First-principles data

Formula  System  Theory  Remark  Result
clean W(110)  HfCl4 adsorbed on a full inhibitor layer of butylsilane (bound by SiH3(nBu) → SiC4H11* + ½ H2; 4.7 per nm²), lateral cell area 1.48 nm², under 10 Pa of gas  transition-state theory on rev-vdW-DF2//r2SCAN+rVV10  not checked against measurements; with estimated vibrations  log10 of the equilibrium fractional coverage by the intact molecule, ignoring reactions (250 °C) -10.5
amorphous Ta2O5 with 4.7 OH per nm², carrying the product of O-H* + MoOCl4 → O-MoOCl3* + HCl  reaction MoOCl3* + H2 → MoHCl3(OH)*, 1.27 nm² cell  r2SCAN+rVV10  one patch of a glass that a learned potential made; the precursor's own reaction is doubtful; the slab has a lower form  H-O distance at the transition state (a bond that the reaction forms) 1.14 Å; Mo-H distance at the transition state (a bond that the reaction forms) 1.87 Å; H-H distance at the transition state (a bond that the reaction breaks) 1.23 Å; lower bound on the transition state's imaginary frequency 1342 cm-1
amorphous HfO2 with 6.7 OH per nm²  reaction O-H* + Hf(OiPr)4 → O-Hf(OiPr)3* + iPrOH (Hf(OiPr)4 = tetraisopropoxohafnium) at a full inhibitor layer of aniline (bound by aniline + OH* → C6H6N* + H2O; 4.2 per nm²), 1.19 nm² cell  r2SCAN+rVV10  not checked against measurements; a surface atom is drawn up, over an unknown barrier; an unconfirmed saddle; crowded by its periodic images; one patch of a glass that a learned potential made  activation barrier (from the adsorbed state) 1.75 eV
clean TiN(100) surface  MoCl5 adsorbed on a full inhibitor layer of 1-octanethiol (bound by OctSH → C8H17S* + ½ H2; 5.6 per nm²), less one molecule per cell,, lateral cell area 1.78 nm², under 10 Pa of gas  transition-state theory on rev-vdW-DF2//r2SCAN+rVV10  not checked against measurements; the adsorbed precursor is ionized, so this holds only at about one per cell; the reference layer relaxed to a lower form; with estimated vibrations  log10 of the equilibrium fractional coverage by the intact molecule, ignoring reactions (400 °C) -6.9
Cu2O(100) with 5.6 bridging OH per nm² (a model of copper's native oxide), carrying the product of Ru(chd)(CO)3 → Ru(chd)(CO)2* + CO  H2 adsorbed, 1.43 nm² cell  r2SCAN+rVV10  -  change in the cell's dipole moment on adsorption (positive if its positive end points outward) 0.03 e Å; zero-point correction to the adsorption energy 0.05 eV
(101)-oriented α-cristobalite SiO$_{2}$ with single ≡Si–OH groups at a surface concentration of 4.9 nm⁻²  reaction Ru(PhEt)(Et-chd) → Ru(PhEt)* + Et-chd (with further changes of bonds; Ru(PhEt)(Et-chd) = (1-ethyl-1,4-cyclohexadiene)(ethylbenzene)ruthenium), lateral cell area 1.63 nm², under 10 Pa of gas  transition-state theory on optB88-vdW//r2SCAN+rVV10  not checked against measurements; other bonds change too; with estimated vibrations  log10 of the rate constant of desorption of the gaseous product in s⁻¹ (250 °C) 12.4
bare Pt(111) versus amorphous SiO2 with 4.1 OH per nm²  initial uptake of bis(acetylacetonato)dicarbonylruthenium with no inhibitor, precursor at 10 Pa  transition-state theory on rev-vdW-DF2//r2SCAN+rVV10 (no better than guessing on published processes)  this method missed its lab check on sticking probabilities; first steps on ideal surfaces, not a film's selectivity; one patch of a glass that a learned potential made; the limits are for a further step that takes 1 s or no time; the slab has a lower form; this approach missed its lab check on selectivity; uptake on Pt(111) may be too high; uptake on SiO2 is rough  lower limit of log10 of the uptake rate on Pt(111) over that on SiO2 (150 °C) 6.8; upper limit of log10 of the uptake rate on Pt(111) over that on SiO2 (150 °C) 12.8
amorphous InGaZnO$_{4}$ surface with an OH density of 6.9 nm⁻²  reaction Ru(PhEt)(Et-chd) → Ru(PhEt)* + Et-chd (Ru(PhEt)(Et-chd) = (1-ethyl-1,4-cyclohexadiene)(ethylbenzene)ruthenium), in-plane cell area 1.16 nm²  r2SCAN+rVV10  this method missed its lab check on barriers; a lower path may exist; one patch of a glass that a learned potential made; the saddle may be that of another motion; the slab has a lower form  transition-state energy (relative to the separated reactants) 0.36 eV
clean Mo(110)  reaction C11H19O2* + H2 → Hthd + H* at a full inhibitor layer of 2,2,6,6-tetramethyl-3,5-heptanedione (enol) (bound by Hthd → C11H19O2* + ½ H2; 1.3 per nm²), lateral cell area 1.54 nm², under 10 Pa of gas  transition-state theory on rev-vdW-DF2//r2SCAN+rVV10  r2SCAN+rVV10 missed its lab check on layers' densities and losses; a higher saddle may lie on the way  log10 of the reverse rate constant in s⁻¹ (250 °C) 9.9; log10 of the reaction probability per collision (250 °C) -23.2
amorphous WO3 with 4.1 OH per nm² (a model of tungsten's native oxide), carrying the product of O-H* + MoCp2H2 → O-MoH2(C5H5)* + CpH  reaction MoH2(C5H5)* + H2 → MoH3* + CpH, in-plane cell area 1.46 nm²  r2SCAN+rVV10  one patch of a glass that a learned potential made  length of the new Mo-H bond in the product 1.67 Å
amorphous Al$_{2}$O$_{3}$ surface with an OH density of 7.2 nm⁻²  reaction [C6H5N]H* + InMe3 → [C6H5N]InMe2* + CH4 (InMe3 = trimethylindium) at a full inhibitor layer of aniline (bound by aniline + OH* → C6H6N* + H2O; 4.5 per nm²), less one molecule per cell,, in-plane cell area 1.11 nm²  HSE06-D3(BJ)//r2SCAN+rVV10  not checked against measurements; one patch of a glass that a learned potential made; the slab has a lower form  transition-state energy (relative to the separated reactants) 0.43 eV; activation barrier (from the adsorbed state) 1.58 eV; reaction energy (from the separated reactants to the adsorbed products) -0.85 eV; reaction energy (from the separated reactants to the separated products) -0.99 eV
OH-terminated a-MoO$_{3}$ (4.1 OH/nm²) as a model for molybdenum native oxide  reaction [C5H4N]H* + HfCl4 → [C5H4N]HfCl3* + HCl at a full inhibitor layer of pyridine (bound by pyridine → C5H4N* + H*; 2.0 per nm²), less one molecule per cell,, in-plane cell area 1.46 nm²  rev-vdW-DF2//r2SCAN+rVV10  not checked against measurements; a structure isn't fully relaxed; its electronic state is in doubt; one patch of a glass that a learned potential made  reaction energy (from the separated reactants to the separated products) 0.58 eV